Compound, Space group, Case, Theory, Remark, Result
cubic SnTi3, Pm-3m, "Ce dopant on a Ti site (CeTi), 1 in 24", DFT-HSE06, -, density of states within about 0.4 eV of the Fermi energy 0.901 states/eV per atom
tetragonal Au3Sb2Sn (1 0 0), I4/mmm, 8.0 Å film, vdW-DF2, doubtful: it includes the strain energy of another functional's geometry, E_surf 0.43 J/m2
CoPtCuAl5, P4mm, "(110) surface, 10.0 Å film", DFT-r2SCAN, -, WF 4.70 eV
tetragonal AgCu3Pd2, P4/mmm, -, DFT-PBEsol, without LO-TO splitting, highest optical phonon frequency at Γ 222 1/cm
trigonal GaLiO6Pb2 (10-10), P-31m, 14.0 Å film, HSEsol, -, calculated direct band gap 1.267 eV
tetragonal Au4Fe (1 0 1), I4/mmm, 8.4 Å film, DFT-HSE06, -, calculated band gap 0.00 eV
orthorhombic Cu3Pd4Pt, Pmma, "neutral Pd on the Pt site (PdPt), 32-atom cell, from the pure elements", DFT-r2SCAN, -, formation energy E_f 0.12 eV
orthorhombic InNi2Sn, Pmm2, "neutral Ni on the Sn site (NiSn) (site 2 of 3), 24-atom cell", HSEsol, -, density of states within about 0.4 eV of the Fermi energy 0.247 states/eV per atom; spin polarisation of the electronic states near the Fermi level 7.47 %; total spin magnetic moment of the cell 4.315 μB; maximum spin magnetic moment on a single atom 1.484 μB